{"formula": "a-InGaZnO4 at a low density of 4.75 g/cm³", "case": "O atom (bonded to 2 In and 2 Zn; 3.75 Å from the defect) at interstitial H (charge -1; as a hydroxyl; nearest metals Ga at 2.4 Å, Zn at 2.6 Å, In at 2.8 Å, Zn at 3.3 Å and Zn at 3.4 Å)", "xc": "DFT (r2SCAN)", "remark": "not checked against measurements; a learned potential made the glass; metals trap two of the electrons, and in HSE06 such forms are almost never as stable as charge +1; includes a lasting rearrangement of the glass; without the cell's charged background, about 0.2 eV higher per unit of positive charge; with the core hole its sign may differ", "initial-state O 1s core-level binding energy shift relative to the O average in the defect-free film [eV]": 0.20, "O 1s binding energy shift in the initial-state approximation, relative to the same atom without the defect [eV]": -0.08}